Calculated properties

Formula; Case; Theory; Remark; Result
the reaction SiH4* + F* → SiH3* + HF* on Si-terminated NbSi2(10-12) precovered with 16.3 F per nm²; 1.53 nm² cell; r2SCAN+rVV10//rev-vdW-DF2; "not checked against measurements; the surface itself rearranges; it may split as it lands; the layer rearranges into a higher form than its reference, and a lower one may exist; the layer has a lower arrangement that the search missed; may include a further rebuilding of the surface"; reaction energy for separately adsorbed reactants and products 1.45 eV
Si on Ga's site with added H near the interface of Si3N4 on the polar faces of GaN; depth 5.9 Å in the GaN, Ga-polar (0001) face against Si₃N₄, interface 1; r2SCAN; "one site in one model; shallow levels aren't counted; the passivant doesn't stay bonded at the defect"; "equilibrium trap charge state with the Fermi level at E_v of GaN 2 e; lowest-energy charge state with the Fermi level at the GaN CBM 0.00 e"